Sc7BCl12 in R3, (11-20) surface, ending in Cl over Cl, Cl and Sc, from the bulk band edges
functional: r2SCAN meta-GGA
ionization potential: 4.16 eV

Sr3AsN(1 2 1) slab in #62, top layer Sr (out of 4 Sr), then 3 Sr (out of 4 Sr) and Sr, from the bulk band edges
functional: r2SCAN+rVV10
ionization potential: 1.84 eV

ScTiSbO6 in #163, Cr on the Sc site (Cr_Sc)
functional: r2SCAN with HSE06 band edges
zero phonon line (electron capture at charge +1): 2.95 eV
relaxation energy (electron capture at charge +1): 0.75 eV
mean phonon energy (electron capture at charge +1): 75 meV
lower bound on the Huang Rhys factor (electron capture at charge +1): 10.0
classical barrier to nonradiative capture (electron capture at charge +1): 1.62 eV
emission peak if radiative (electron capture at charge +1): 2.21 eV

Cr4As3(0 0 1) slab in #8, top layer As, then Cr and, on the other side, top layer Cr, then As
functional: r2SCAN meta-GGA
mean surface energy: 0.99 J/m²
mean tensile surface stress averaged over directions: 0.6 N/m